crystal	space group	theory	result
AgPdO₂	Pmna, #53	r2SCAN	mean electron effective mass 1.80 electron masses
FrCoBr₃	P6₃/mmc, #194	r2SCAN+U+rVV10	formation energy -1.26 eV per atom
InGaTe₃	Cc, #9	r2SCAN+rVV10	mean Bader basin volume (In) 24.4 Å³; mean Bader basin volume (Ga) 18.3 Å³; mean Bader basin volume (Te) 41.7 Å³
MnCu₅Ga₂	P4/mmm, #123	r2SCAN	field gradient Vzz (Mn) -0.50 ×10²¹ V/m²; field gradient's asymmetry (Mn) 0.00; quadrupole coupling size (Mn) 3.97 MHz; highest NQR line (Mn) 1.19 MHz
Hf₂Al	I4/mcm, #140	r2SCAN	mean Bader charge (Hf) 0.66 e; mean Bader charge (Al) -1.32 e
C₅H₁₃Cl₃N₂Zn	P2₁, #4	HSE06	computed band gap 6.71 eV
CaAgRuF₆	P4₂nm, #102	r2SCAN	mean Bader charge (Ag) 0.81 e; mean Bader charge (Ca) 1.71 e; mean Bader charge (Ru) 1.82 e; mean Bader charge (F) -0.72 e
YScPd₆	P4/mmm, #123	r2SCAN	reflectance (450 nm) 66 %; reflectance (550 nm) 55 %; reflectance (633 nm) 48 %; reflectance (650 nm) 47 %
La₃OsO₇	Cmcm, #63	HSE06	computed least direct gap 2.46 eV
ZrCu₈In₃	P3m1, #156	r2SCAN	permittivity at 633 nm (ε1) -16; permittivity at 633 nm (ε2) 23
Hf2RhZn	P4/mmm	r2SCAN	colour CIELAB (L*) 77; colour CIELAB (a*) -1; colour CIELAB (b*) 8; colour CIELAB (C*) 8
Ca2Ni2Ge	C2/c	HSE06	computed band gap 0.00 eV
V₂SeS₃	C2/m, #12	r2SCAN+rVV10	log moment slope with log volume 0.61; hydrostatic bulk modulus 32.1 GPa
Mg₂AuGe	P4/mmm, #123	r2SCAN	wavelength (dip in reflectance) 420 nm; reflectance (dip in reflectance) 50 %
Ti₂PTe	R3m, #160	r2SCAN	electrons per atom (filled shells, Te 5p) 4.4; band centre from the Fermi level (filled shells, Te 5p) -4.36 eV
Y₂TeO₆	P2₁2₁2₁, #19	r2SCAN shifted to the HSE06 gap	refractive index at 589 nm (along a) 1.91; refractive index at 589 nm (along b) 1.90; refractive index at 589 nm (along c) 1.92
SnSb2Se5	P1	HSE06	computed band gap 2.07 eV
BiSc₈S₄	I4/m, #87	r2SCAN	states at the Fermi level per eV per atom of its element (Bi 6s) 0.014; states at the Fermi level per eV per atom of its element (Bi 6p) 0.12; states at the Fermi level per eV per atom of its element (Sc 3d) 0.66; states at the Fermi level per eV per atom of its element (S 3p) 0.037
double perovskite Sr₂ErMoO₆	-	r2SCAN+U	hole mass (at 7° from the normal to the ab plane) 2.3 m_e; hole mass (along b) 3.9 m_e; hole mass (at 7° from a) 13 m_e
Ni₂NbSn	P6₃/mmc, #194	r2SCAN	mean Bader basin volume (Ni) 13.3 Å³; mean Bader basin volume (Nb) 14.5 Å³; mean Bader basin volume (Sn) 18.2 Å³
MgNi₂Ge	Cmcm, #63	r2SCAN	nearest neighbours (Ni–Ge) 2.34 Å; nearest neighbours (Mg–Ni) 2.70 Å
C6H18O6P3RuS6	C2/c	r2SCAN+rVV10	magnetisation 0.025 T
Sc₆PS₄	Cmcm, #63	r2SCAN	formation energy -1.85 eV per atom
RbSnGeTe3	Cmcm	r2SCAN+rVV10	mean Bader charge (Rb) 0.79 e; mean Bader charge (Sn) 0.73 e; mean Bader charge (Ge) 0.33 e; mean Bader charge (Te) -0.62 e